Relaxed structures from a DFT study of Cd on Ga's site at the threading mixed (a+c) dislocation in GaN (P63mc)

They can include metastable forms and reference structures, such as a clean host or a free molecule. Learned potentials proposed many of the starting structures, and made any amorphous part.

The defect in the dipole's cell (CdGa335N336, charge -1), relaxed in r2SCAN:
672
Lattice="19.2073 -19.3712 2.4399 18.9034 19.3712 -3.2153 0 0 10.3674" pbc="T T T"
N 16.974 11.966 -1.862
N 21.714 9.214 -1.773
N 20.179 11.983 -1.754
N 23.343 11.995 -1.789
N 15.606 14.785 -1.836
Ga 13.677 10.177 -1.565
N 18.761 14.774 -1.648
N 21.938 14.763 -1.631
Ga 28.045 7.446 -1.501
Ga 26.452 10.161 -1.367
N 20.644 17.541 -1.424
N 17.469 17.582 -1.426
Ga 16.901 10.111 -1.275
Ga 15.367 12.963 -1.319
Ga 24.914 7.425 -1.198
Ga 23.301 10.159 -1.177
Ga 24.941 12.915 -1.181
Ga 26.62 4.717 -1.124
Ga 18.551 7.347 -1.141
Ga 21.759 7.388 -1.084
Ga 20.117 10.134 -1.147
Ga 18.578 12.905 -1.129
Ga 21.778 12.909 -1.086
Ga 17.146 15.693 -1.007
Ga 20.335 4.612 -0.913
Ga 23.51 4.648 -0.938
Ga 20.371 15.674 -0.933
Ga 28.585 2.086 -0.797
Ga 25.452 1.914 -0.699
Ga 19.09 18.453 -0.705
Ga 35.34 0.979 -0.605
Ga 32.193 1.266 -0.615
Ga 19.138 1.824 -0.625
Ga 22.297 1.866 -0.635
Ga 30.309 -0.522 -0.49
Ga 27.342 -0.805 -0.354
N 32.565 4.779 -0.358
Ga 24.208 -0.888 -0.333
N 7.082 4.64 -0.28
Ga 12.85 0.538 -0.126
Ga 34.169 3.783 -0.104
N 10.355 4.574 -0.114
N 8.862 7.395 -0.068
Ga 26.164 -3.636 -0.001
Ga 9.884 0.841 0.032
Ga 6.735 0.912 0.042
Ga 3.572 0.92 0.056
N 10.526 10.21 0.088
Ga 29.362 -3.553 0.163
N 12.12 7.322 0.215
Ga 16.787 -3.799 0.318
Ga 5.446 3.695 0.265
Ga 8.656 3.664 0.331
N 29.573 4.784 0.281
N 13.719 4.406 0.404
N 27.987 7.465 0.439
N 13.731 10.17 0.41
Ga 7.211 6.47 0.451
Ga 11.928 3.576 0.557
Ga 10.429 6.415 0.636
N 15.331 7.279 0.588
N 26.41 10.181 0.577
Ga 31.222 -6.296 0.681
N 12.203 -4.773 0.729
Ga 31.204 4.029 0.74
N 24.893 7.419 0.748
N 16.924 10.117 0.692
N 15.396 12.974 0.659
Ga 15.396 -6.588 0.837
N 26.594 4.693 0.818
N 18.568 7.327 0.823
N 20.12 10.134 0.81
N 23.282 10.167 0.774
N 18.586 12.918 0.834
N 24.9 12.945 0.768
N 10.643 -7.438 0.889
N 17.128 4.502 0.926
Ga 29.614 6.591 0.892
N 21.761 7.375 0.87
Ga 12.085 9.209 0.857
N 21.759 12.929 0.868
N 33.523 -1.483 1.031
N 20.361 4.58 1.047
N 23.521 4.625 1.013
Ga 13.675 6.29 1.015
N 17.182 15.74 0.967
N 20.35 15.71 1.024
Ga 13.844 -9.271 1.079
Cd 32.819 -3.611 1.112
Ga 28.021 9.268 1.066
Ga 13.728 12.039 1.059
N 7.553 -7.388 1.24
Ga 13.844 -4.063 1.19
N 28.631 2.014 1.154
Ga 15.283 9.171 1.186
N 19.063 18.503 1.25
Ga 12.276 -6.586 1.339
N 9.228 -4.667 1.27
N 32.198 1.432 1.314
N 19.164 1.779 1.334
N 22.325 1.835 1.322
N 25.481 1.882 1.259
Ga 26.504 6.533 1.318
Ga 24.88 9.249 1.344
N 30.299 -0.509 1.435
N 35.373 1.069 1.351
N 16.008 1.636 1.351
Ga 28.199 3.842 1.411
Ga 16.954 6.399 1.402
Ga 18.514 9.199 1.405
Ga 16.945 11.984 1.35
Ga 23.343 11.992 1.444
Ga 15.512 14.823 1.42
Ga 10.693 -9.242 1.505
N 6.167 -4.608 1.499
Ga 20.191 6.45 1.549
Ga 23.372 6.481 1.521
Ga 21.718 9.226 1.457
Ga 20.162 11.978 1.471
N 11.203 -1.987 1.565
N 24.229 -0.921 1.621
N 27.35 -0.829 1.593
Ga 15.604 3.51 1.585
Ga 21.916 14.748 1.598
Ga 18.728 14.751 1.566
N 8.063 -1.85 1.686
N 14.761 -1.367 1.704
N 17.898 -1.058 1.722
N 21.072 -0.965 1.657
Ga 18.809 3.652 1.743
Ga 25.136 3.737 1.681
Ga 9.165 -6.506 1.784
N 4.905 -1.831 1.764
Ga 35.155 -0.83 1.771
N 12.832 0.568 1.804
Ga 21.997 3.699 1.767
N 34.145 3.888 1.831
Ga 17.446 17.545 1.792
Ga 20.613 17.516 1.803
Ga 10.832 -3.824 1.852
N 23.008 -3.711 1.933
Ga 32.127 -0.539 1.896
N 19.862 -3.75 2.017
N 26.19 -3.669 1.957
N 3.601 0.945 2.011
N 6.762 0.94 1.996
N 9.899 0.881 1.984
Ga 23.963 0.952 2.039
Ga 27.14 1.044 1.98
Ga 30.331 1.458 2.024
N 23.073 -14.724 2.126
Ga 7.77 -3.709 2.137
N 29.37 -3.494 2.066
Ga 17.667 0.83 2.103
Ga 20.802 0.911 2.074
Ga 33.845 2.031 2.135
N 19.905 -14.718 2.199
N 24.829 -11.97 2.25
N 21.617 -6.489 2.184
N 24.808 -6.461 2.156
Ga 14.653 0.576 2.249
N 5.472 3.72 2.223
N 21.631 -11.98 2.272
N 23.267 -9.227 2.256
N 26.485 -9.199 2.309
N 28.053 -6.394 2.297
N 16.765 -3.883 2.255
Ga 4.638 -3.691 2.258
Ga 29.029 -1.651 2.322
N 8.687 3.698 2.293
N 16.785 -14.654 2.397
N 18.475 -11.967 2.44
N 20.091 -9.247 2.361
N 18.47 -6.539 2.373
Ga 19.55 -1.884 2.436
Ga 22.709 -1.839 2.374
Ga 25.873 -1.788 2.357
Ga 12.878 -1.401 2.407
Ga 9.708 -1.004 2.387
N 7.232 6.485 2.411
Ga 19.612 -18.449 2.535
Ga 16.389 -2.036 2.533
Ga 3.353 -0.922 2.493
Ga 6.525 -0.93 2.454
N 11.96 3.595 2.515
N 16.936 -9.256 2.625
Ga 24.645 -4.583 2.649
N 31.066 3.792 2.567
N 10.464 6.428 2.602
Ga 21.478 -15.683 2.73
N 31.372 -6.285 2.69
Ga 21.479 -4.623 2.683
Ga 27.905 -4.476 2.748
Ga 11.564 1.7 2.714
Ga 2.049 1.848 2.739
Ga 8.387 1.817 2.726
Ga 5.215 1.85 2.714
Ga 18.34 -15.675 2.849
N 15.334 -11.937 2.765
Ga 23.234 -7.372 2.835
N 15.338 -6.561 2.776
N 29.542 6.549 2.831
N 12.12 9.193 2.83
Ga 20.064 -12.919 2.948
Ga 23.224 -12.908 2.854
Ga 21.696 -10.154 2.938
Ga 24.875 -10.125 2.905
Ga 20.086 -7.411 2.95
Ga 26.443 -7.322 2.881
Ga 18.382 -4.684 2.857
Ga 7.1 4.613 2.941
Ga 32.674 4.7 2.891
Ga 28.086 -10.109 3.026
N 13.786 -9.24 3.019
N 13.726 -3.78 3.007
N 13.737 6.295 2.993
N 27.969 9.246 3.007
N 13.734 12.053 3.032
Ga 18.552 -10.163 3.124
Ga 29.685 -7.255 3.119
Ga 10.36 4.532 3.099
Ga 8.849 7.377 3.147
Ga 16.939 -12.886 3.189
N 12.205 -11.896 3.211
Ga 16.966 -7.441 3.239
N 15.314 9.166 3.158
N 12.214 -6.528 3.278
Ga 15.315 -4.723 3.332
N 28.096 3.75 3.35
N 26.447 6.491 3.262
N 24.853 9.233 3.291
Ga 10.485 10.185 3.295
N 16.972 11.988 3.317
N 10.638 -9.208 3.446
N 33.207 -3.48 3.387
N 16.981 6.377 3.369
Ga 12.081 7.299 3.424
N 18.532 9.191 3.366
N 21.714 9.214 3.41
N 20.179 11.983 3.43
N 23.343 11.995 3.394
N 15.539 14.836 3.408
Ga 15.412 -10.146 3.456
Ga 31.607 -4.512 3.512
N 15.54 3.519 3.523
Ga 29.697 4.754 3.527
N 20.182 6.425 3.506
N 23.338 6.448 3.471
N 18.758 14.768 3.53
Ga 13.829 -12.812 3.609
N 25.068 3.682 3.628
Ga 13.76 4.42 3.641
Ga 13.686 10.162 3.628
N 21.937 14.762 3.553
Ga 13.839 -7.447 3.676
N 9.107 -6.464 3.727
N 35.133 -0.79 3.727
N 18.768 3.62 3.701
N 21.946 3.655 3.721
Ga 28.042 7.45 3.683
N 10.737 -3.74 3.788
N 32.102 -0.543 3.833
Ga 15.299 7.291 3.8
Ga 26.451 10.163 3.816
N 20.644 17.539 3.76
N 17.473 17.58 3.752
Ga 12.266 -10.111 3.878
N 27.081 0.978 3.942
Ga 16.901 10.118 3.908
Ga 15.358 12.945 3.873
Ga 12.351 -4.73 3.975
N 20.749 0.861 4.028
N 23.902 0.897 3.995
N 30.283 1.358 3.965
Ga 18.55 7.35 4.043
Ga 24.913 7.425 3.986
Ga 20.118 10.134 4.038
Ga 23.301 10.159 4.007
Ga 24.941 12.915 4.003
Ga 10.709 -7.419 4.133
N 7.707 -3.66 4.083
N 17.619 0.789 4.052
N 33.845 2.105 4.087
Ga 17.085 4.556 4.139
Ga 26.619 4.717 4.061
Ga 21.759 7.388 4.1
Ga 18.583 12.902 4.061
Ga 21.78 12.908 4.099
N 4.593 -3.651 4.209
Ga 33.484 -1.718 4.244
N 14.617 0.548 4.182
Ga 23.511 4.647 4.246
Ga 17.191 15.705 4.199
N 22.66 -1.89 4.329
N 25.829 -1.845 4.315
N 28.98 -1.757 4.293
N 12.825 -1.327 4.342
N 9.651 -0.952 4.346
Ga 20.336 4.613 4.27
Ga 20.375 15.674 4.253
N 19.5 -1.938 4.391
N 3.31 -0.879 4.448
N 6.471 -0.884 4.409
Ga 28.588 2.09 4.39
N 19.638 -18.413 4.491
Ga 7.579 -7.389 4.48
Ga 9.257 -4.693 4.514
N 16.387 -2.114 4.483
Ga 22.3 1.865 4.548
Ga 25.457 1.912 4.486
Ga 19.094 18.454 4.481
N 21.433 -4.664 4.634
N 24.625 -4.621 4.609
Ga 35.344 0.984 4.566
Ga 32.204 1.274 4.577
Ga 15.986 1.713 4.573
Ga 19.14 1.824 4.558
N 21.499 -15.658 4.683
Ga 6.159 -4.624 4.735
N 27.901 -4.553 4.728
Ga 30.326 -0.518 4.683
N 11.502 1.782 4.672
N 2.006 1.892 4.693
N 5.175 1.891 4.669
N 8.349 1.865 4.682
N 18.352 -15.627 4.798
N 23.233 -12.891 4.808
N 23.212 -7.388 4.79
N 26.439 -7.347 4.845
N 18.308 -4.74 4.802
Ga 11.151 -2.074 4.798
Ga 24.219 -0.89 4.85
Ga 27.365 -0.814 4.831
N 32.574 4.793 4.829
N 20.059 -12.896 4.897
N 21.681 -10.15 4.888
N 24.877 -10.124 4.863
N 20.041 -7.429 4.897
Ga 8.031 -1.884 4.912
Ga 14.734 -1.284 4.942
Ga 17.881 -0.995 4.943
Ga 21.056 -0.926 4.884
N 7.081 4.638 4.902
N 28.104 -10.12 4.991
Ga 4.874 -1.854 4.992
N 16.913 -12.854 5.13
N 18.518 -10.159 5.068
N 29.708 -7.307 5.088
Ga 12.851 0.538 5.058
Ga 34.173 3.788 5.08
N 10.355 4.572 5.07
N 8.859 7.388 5.114
N 16.899 -7.469 5.181
Ga 19.856 -3.71 5.249
Ga 23.002 -3.677 5.16
Ga 26.203 -3.634 5.177
Ga 9.884 0.84 5.216
Ga 3.573 0.92 5.239
Ga 6.736 0.911 5.225
Ga 18.102 -17.491 5.256
N 15.199 -4.812 5.269
N 10.516 10.188 5.266
Ga 19.959 -14.751 5.434
Ga 23.108 -14.751 5.355
N 15.359 -10.154 5.397
Ga 21.62 -6.461 5.415
Ga 24.797 -6.432 5.382
N 31.289 -4.442 5.372
Ga 29.476 -3.565 5.381
Ga 5.446 3.694 5.448
N 12.119 7.317 5.398
N 13.766 -12.829 5.549
Ga 21.663 -11.989 5.505
Ga 24.838 -11.978 5.475
Ga 23.275 -9.215 5.486
Ga 26.472 -9.192 5.53
Ga 28.019 -6.382 5.513
Ga 16.79 -3.799 5.501
Ga 8.656 3.663 5.514
N 29.556 4.799 5.464
Ga 16.862 -14.702 5.638
Ga 20.12 -9.237 5.597
N 13.765 -7.478 5.616
Ga 18.494 -6.509 5.614
N 13.72 4.404 5.588
Ga 7.209 6.466 5.634
N 27.982 7.47 5.623
N 13.724 10.17 5.6
Ga 18.529 -11.984 5.679
Ga 11.928 3.575 5.741
N 12.203 -10.133 5.818
Ga 10.428 6.412 5.819
N 15.33 7.278 5.773
N 26.408 10.183 5.761
N 15.381 12.952 5.832
Ga 16.986 -9.265 5.866
Ga 31.271 -6.342 5.911
N 12.203 -4.772 5.913
Ga 31.194 4.074 5.909
N 24.892 7.419 5.931
N 16.922 10.116 5.873
Ga 15.404 -11.968 6.005
Ga 15.397 -6.587 6.021
N 26.594 4.69 6.003
N 18.568 7.327 6.006
Ga 12.081 9.203 6.041
N 20.118 10.135 5.995
N 23.281 10.167 5.958
N 18.577 12.919 6.021
N 24.898 12.946 5.951
N 10.643 -7.436 6.072
N 17.128 4.502 6.11
Ga 29.608 6.602 6.08
N 21.761 7.375 6.054
N 21.755 12.929 6.052
N 17.161 15.743 6.146
N 33.505 -1.638 6.216
N 20.362 4.58 6.23
N 23.522 4.623 6.197
Ga 13.674 6.289 6.199
N 20.34 15.708 6.208
Ga 13.844 -9.269 6.262
N 28.641 2.008 6.341
Ga 28.019 9.272 6.25
Ga 13.695 12.057 6.251
N 7.553 -7.387 6.423
Ga 13.845 -4.062 6.373
N 25.489 1.876 6.444
Ga 15.278 9.175 6.369
N 19.057 18.501 6.435
Ga 12.272 -11.931 6.454
Ga 12.276 -6.585 6.523
N 9.229 -4.667 6.454
Ga 33.215 -3.52 6.486
N 35.364 1.042 6.526
N 32.232 1.347 6.517
N 16.009 1.636 6.535
N 19.165 1.779 6.518
N 22.328 1.834 6.505
Ga 26.503 6.532 6.502
Ga 24.879 9.249 6.528
Ga 16.936 11.979 6.541
N 30.302 -0.54 6.612
Ga 28.198 3.837 6.598
Ga 16.953 6.4 6.586
Ga 18.512 9.198 6.588
Ga 21.717 9.226 6.641
Ga 23.341 11.993 6.628
Ga 15.478 14.792 6.609
Ga 10.692 -9.24 6.689
N 6.167 -4.608 6.683
N 11.203 -1.987 6.749
Ga 20.191 6.45 6.732
Ga 23.372 6.48 6.704
Ga 20.158 11.98 6.657
N 21.076 -0.965 6.84
N 24.236 -0.924 6.804
N 27.368 -0.853 6.78
Ga 15.603 3.51 6.768
Ga 21.91 14.748 6.783
Ga 18.711 14.752 6.762
N 8.063 -1.85 6.87
N 4.905 -1.831 6.947
N 14.762 -1.367 6.888
N 17.899 -1.058 6.905
Ga 35.16 -0.845 6.943
Ga 18.81 3.652 6.926
Ga 25.137 3.733 6.865
Ga 9.165 -6.505 6.967
Ga 10.832 -3.824 7.036
N 12.833 0.568 6.987
Ga 21.997 3.698 6.951
N 34.146 3.87 7.015
Ga 17.441 17.54 6.985
Ga 20.61 17.515 6.988
N 23.019 -3.711 7.115
N 26.218 -3.675 7.136
Ga 32.121 -0.588 7.08
N 18.058 -17.444 7.211
N 19.866 -3.749 7.2
N 3.6 0.944 7.195
N 6.761 0.939 7.18
N 9.899 0.881 7.167
Ga 23.967 0.95 7.222
Ga 27.15 1.031 7.162
Ga 30.347 1.446 7.204
N 23.073 -14.724 7.31
N 24.809 -6.463 7.339
Ga 7.77 -3.709 7.321
N 29.479 -3.567 7.334
Ga 17.668 0.83 7.286
Ga 20.804 0.91 7.258
Ga 33.85 2.014 7.324
N 19.907 -14.715 7.383
N 24.827 -11.972 7.433
N 23.267 -9.227 7.439
N 21.618 -6.488 7.367
N 16.767 -3.882 7.438
Ga 4.638 -3.691 7.442
Ga 14.654 0.577 7.433
N 5.471 3.718 7.406
N 21.632 -11.979 7.456
N 20.092 -9.246 7.544
N 26.482 -9.205 7.492
N 28.049 -6.414 7.476
Ga 25.876 -1.792 7.543
Ga 29.044 -1.669 7.517
N 8.687 3.697 7.477
N 16.788 -14.649 7.582
N 18.477 -11.965 7.624
N 18.471 -6.537 7.557
Ga 19.552 -1.883 7.619
Ga 22.712 -1.839 7.557
Ga 12.879 -1.401 7.59
Ga 9.708 -1.004 7.571
Ga 6.525 -0.931 7.638
N 7.229 6.482 7.594
Ga 19.613 -18.448 7.717
Ga 16.39 -2.036 7.716
Ga 3.354 -0.923 7.678
N 11.96 3.595 7.698
N 31.071 3.769 7.725
N 16.937 -9.254 7.809
Ga 24.654 -4.585 7.831
N 10.463 6.427 7.786
Ga 21.479 -15.683 7.914
N 15.337 -11.931 7.948
N 31.331 -6.345 7.86
Ga 21.484 -4.622 7.866
Ga 27.893 -4.507 7.936
Ga 11.564 1.7 7.898
Ga 2.048 1.847 7.923
Ga 5.215 1.85 7.898
Ga 8.387 1.817 7.91
Ga 18.342 -15.672 8.033
Ga 23.224 -12.908 8.037
Ga 23.234 -7.372 8.019
N 15.339 -6.559 7.959
Ga 18.385 -4.683 8.041
N 29.546 6.539 8.017
N 12.114 9.193 8.015
Ga 20.064 -12.917 8.132
Ga 21.696 -10.153 8.122
Ga 24.872 -10.128 8.089
Ga 20.087 -7.41 8.133
Ga 26.437 -7.331 8.066
Ga 7.099 4.611 8.125
Ga 32.675 4.685 8.072
Ga 28.08 -10.121 8.21
N 13.787 -9.239 8.203
N 13.726 -3.779 8.19
N 13.735 6.295 8.177
N 27.971 9.243 8.191
N 13.704 12.076 8.224
Ga 18.552 -10.162 8.307
Ga 29.668 -7.291 8.308
Ga 10.36 4.532 8.282
Ga 8.846 7.374 8.332
N 15.307 9.169 8.341
Ga 16.94 -12.883 8.373
N 12.204 -11.893 8.396
Ga 16.967 -7.439 8.422
Ga 31.285 -4.442 8.437
N 33.105 -3.557 8.425
N 26.447 6.49 8.445
N 12.214 -6.527 8.462
Ga 15.316 -4.722 8.515
N 28.098 3.748 8.534
N 18.533 9.185 8.55
N 24.853 9.233 8.475
Ga 10.476 10.181 8.483
Ga 15.414 -10.142 8.64
N 10.637 -9.206 8.63
N 16.979 6.378 8.552
Ga 12.08 7.3 8.608
N 15.539 3.519 8.706
Ga 29.707 4.74 8.711
N 20.183 6.423 8.689
N 23.338 6.448 8.655
Ga 13.833 -12.8 8.795
N 25.068 3.683 8.811
Ga 13.759 4.42 8.825
Ga 13.839 -7.446 8.86
N 9.106 -6.463 8.911
N 35.128 -0.801 8.89
N 18.766 3.62 8.885
N 21.945 3.655 8.905
N 10.737 -3.74 8.971
N 32.08 -0.569 9.011
Ga 15.296 7.294 8.982
Ga 12.265 -10.108 9.062
N 27.073 0.979 9.121
N 30.276 1.347 9.139
Ga 12.351 -4.729 9.159
N 17.617 0.789 9.236
N 20.746 0.861 9.211
N 23.897 0.898 9.177
Ga 10.709 -7.418 9.317
N 7.705 -3.66 9.267
N 33.843 2.091 9.271
Ga 17.083 4.556 9.322
N 4.589 -3.651 9.393
N 14.616 0.548 9.366
N 22.651 -1.891 9.511
N 25.812 -1.846 9.496
N 28.95 -1.748 9.466
Ga 33.488 -1.684 9.474
N 12.824 -1.326 9.526
N 9.65 -0.952 9.53
N 19.496 -1.938 9.574
N 3.308 -0.88 9.632
N 6.47 -0.883 9.593
N 19.638 -18.415 9.674
Ga 7.577 -7.387 9.664
Ga 9.257 -4.692 9.698
N 16.385 -2.114 9.667
N 21.422 -4.666 9.817
N 24.599 -4.625 9.788
Ga 15.985 1.714 9.757
N 21.497 -15.659 9.867
Ga 6.157 -4.623 9.919
N 27.816 -4.569 9.887
N 11.501 1.783 9.856
N 2.004 1.891 9.877
N 5.174 1.892 9.853
N 8.349 1.866 9.866
N 18.348 -15.637 9.982
N 23.231 -12.893 9.992
N 24.873 -10.128 10.047
N 23.205 -7.392 9.974
N 26.425 -7.355 10.029
N 18.303 -4.742 9.985
Ga 11.15 -2.073 9.982
N 20.056 -12.9 10.081
N 21.678 -10.153 10.072
N 20.037 -7.431 10.081
Ga 8.03 -1.884 10.096
Ga 14.733 -1.284 10.125
Ga 17.879 -0.995 10.127
Ga 21.051 -0.925 10.067
N 28.096 -10.128 10.175
Ga 4.873 -1.853 10.176
N 16.911 -12.859 10.314
N 18.515 -10.161 10.252
N 29.674 -7.329 10.278
N 31.049 -4.494 10.321
Ga 22.987 -3.678 10.344
Ga 18.097 -17.503 10.439
N 16.897 -7.471 10.365
Ga 19.85 -3.71 10.433
Ga 23.107 -14.753 10.539
N 15.197 -4.813 10.453
Ga 19.956 -14.755 10.618
N 15.358 -10.159 10.581
Ga 21.616 -6.462 10.599
Ga 24.788 -6.433 10.565
N 13.766 -12.839 10.734
Ga 21.66 -11.992 10.689
Ga 24.837 -11.98 10.659
Ga 23.272 -9.217 10.669
Ga 26.467 -9.196 10.714
Ga 27.999 -6.38 10.697
Ga 16.86 -14.708 10.822
Ga 20.118 -9.239 10.781
N 13.764 -7.48 10.8
Ga 18.492 -6.51 10.798
Ga 18.527 -11.987 10.863
N 12.203 -10.137 11.001
Ga 16.984 -9.267 11.051
Ga 15.403 -11.972 11.19
Ga 12.274 -11.935 11.639
N 18.052 -17.45 12.392
